Simulation summary

We ran HSE06 on a 2D form of W₃Se₄S₂ and found that its electron affinity is 3.58 eV.
When Ge₂Sb₂Te₅(010) surface (Cm, #8) (t_film = 6.1 Å) is calculated with PBEsol, the electron affinity is 3.77 eV.
When Mg₃P₂(0001) surface (P-3m1, #164) (t_film = 13.0 Å) is calculated with HSE06, the electron affinity is 1.83 eV.
We ran PBE+D3 on NaLuS₂(11-20) surface (R-3m, #166) (t_film = 5.7 Å) and found that its electron affinity is 2.63 eV.
When AgCrS₂(11-20) surface (R3m, #160) (t_film = 6.9 Å) is calculated with vdW-DF-cx, the electron affinity is 4.76 eV.
When Zn₃SO₂(110) surface (Cmc2₁, #36) (t_film = 15.5 Å) is calculated with PW91, the electron affinity is 4.91 eV.
We ran PBE+D3 on the (110) surface of In2Si2O7 (C2/m) (5.2 Å film) and found that its electron affinity is 5.27 eV.
When ordered In₀.₂Ga₀.₈P₀.₆As₀.₄(11-20) surface (R3m, #160) (t_film = 4.0 Å) is calculated with PBE, the electron affinity is 3.54 eV.
We ran PBE on InGa₂AsSb₂(11-20) surface (P3m1, #156) (t_film = 4.4 Å) and found that its electron affinity is 3.82 eV.
We ran PBE0@PBE on a 2D form of BN (P-6m2, #187) (3L) and found that its electron affinity is 0.52 eV. Measurements on BN (cubic, F-43m) find an electron affinity of -0.3 eV.
When a 2D form of BiSbSe₃ (R3m, #160) (3L) is calculated with LDA (remark: doubtful), the electron affinity is 5.34 eV.
When ZrOS(001) surface (P2₁3, #198) (t_film = 8.6 Å) is calculated with LDA, the electron affinity is 3.23 eV.
When GeSc₂SeTe₃(010) surface (Imm2, #44) (t_film = 8.8 Å) is calculated with HSE06, the electron affinity is 3.73 eV.
When a 2D form of γ-GaSe (3L) is calculated with r2SCAN (remark: doubtful), the electron affinity is 3.85 eV. Measurements on GaSe (phase not stated) find an electron affinity of 3.35 eV.
When a 2D form of AsI₃ (P-31m, #162) (1 monolayer) is calculated with LDA, the electron affinity is 4.22 eV.
We ran PBEsol on ordered Ge₀.₅Si₀.₅O₂(100) surface (Pmn2₁, #31) (t_film = 8.4 Å) and found that its electron affinity is 5.82 eV.
When a 2D form of WSeTe is calculated with HSE06, the electron affinity is 3.21 eV.
We ran WC on B₃PAsSb(11-20) surface (P3m1, #156) (t_film = 6.8 Å) and found that its electron affinity is 4.64 eV.
We ran r2SCAN+rVV10 on a 2D form of Ga₃P₃H₂ (R3m, #160) (2L) (remark: doubtful) and found that its electron affinity is 1.97 eV.
When a (110)-oriented slab of KCl (about 11 Å thick, with silver in place of the outermost potassium) is calculated with PBE, the electron affinity is 4.73 eV.
We ran rVV10 on a 2D form of ordered GeS₀.₅Se₀.₅ (Pmc2₁, #26) (1 monolayer) and found that its electron affinity is 3.43 eV.
When a 2D form of ordered Hf₀.₇₅Zr₀.₂₅Se₂ (P2/m, #10) (1 monolayer) is calculated with PBE+D3(BJ), the electron affinity is 5.03 eV.
We ran PBE on LaSi₂TaO₈(100) surface (I-4m2, #119) (t_film = 3.4 Å) and found that its electron affinity is 4.81 eV.
When β-NaFeO2-type MgSiN₂(100) surface (t_film = 5.3 Å) is calculated with PBE+D3, the electron affinity is 2.16 eV.
When chalcopyrite CdGeAs₂(110) surface (t_film = 6.3 Å) is calculated with r2SCAN, the electron affinity is 4.67 eV.
We ran PBE+D3(BJ) on a 2D form of InS (P6₃/mmc, #194) (2L) and found that its electron affinity is 4.69 eV.
We ran HSE06 on a 2D form of HfPtSSe₃ (Pm, #6) (1 monolayer) (remark: doubtful) and found that its electron affinity is 4.56 eV.
We ran PBE on a 2D form of GeSb₂Se₂Te₂ (remark: doubtful) and found that its electron affinity is 4.97 eV.
We ran PBE on NaMo₃Se₃(0001) surface (P6₃/m, #176) (t_film = 4.5 Å) and found that its electron affinity is 4.25 eV.
We ran PBE on the (11-20) surface of delafossite CuInO2 (R-3m) (8.4 Å film) and found that its electron affinity is 4.37 eV.
When the (010) surface of Na2MnCl4 (Pbam) (11.7 Å film) is calculated with revPBE, the electron affinity is 3.07 eV.
When a sheet of PbSnBr4 (C2/m) (1 layer) is calculated with LDA, the electron affinity is 4.62 eV.